* AlV2O5 (Fdd2): r2SCAN+U ρ 3.78 g/cm^3, energy relative to competing phases 95 meV per atom
* Ba2CoSbO6 (C2/m): r2SCAN+U ρ 6.62 g/cm^3, energy relative to competing phases -9 meV per atom
* rhombohedral nickel cobalt manganese oxide NiCoMn2O6 (R3): r2SCAN+U ρ 5.61 g/cm^3, energy relative to competing phases 1 meV per atom
* orthorhombic magnesium aluminum sulfide MgAl2S4 (Pmn2_1): r²SCAN ρ 2.22 g/cm^3, cohesive energy 4.34 eV per atom
* tetragonal MnBeSiTe4 (I-4): r2SCAN+rVV10 ρ 4.93 g/cm^3, energy relative to competing phases 50 meV per atom, cohesive energy 3.46 eV per atom
* orthorhombic MnSO4 (Pnma): r2SCAN+U ρ 3.30 g/cm^3; vs measured: MnSO4 (α, Cmcm): density 3.47 g/cm³ (X-ray density, from lattice constants)
* orthorhombic rubidium gold antimonide RbAuSb (Cmcm): r²SCAN ρ 6.23 g/cm^3, cohesive energy 2.75 eV per atom
* tetragonal La-Au-Bi compound LaAuBi2 (P4/nmm): r2SCAN+rVV10 ρ 11.32 g/cm^3, energy relative to competing phases 54 meV per atom, cohesive energy 4.02 eV per atom, D(EF) 0.37 per eV per atom
* monoclinic chromium titanium telluride Cr2TiTe4 (C2/m): PBE ρ 6.29 g/cm^3, energy relative to competing phases 42 meV per atom, cohesive energy 3.66 eV per atom, D(EF) 0.44 per eV per atom
* tetragonal uranium cobalt boride UCo2B2 (I4/mmm), nonmagnetic calculation: r²SCAN ρ 11.42 g/cm^3, cohesive energy 5.79 eV per atom, D(EF) 0.382 per eV per atom
* BaErCuSe3 (Cmcm): HSEsol ρ 6.79 g/cm^3, energy relative to competing phases -59 meV per atom
* BaPt2O3 (Cmmm): r2SCAN+rVV10 ρ 9.82 g/cm^3, energy relative to competing phases 312 meV per atom, cohesive energy 5.01 eV per atom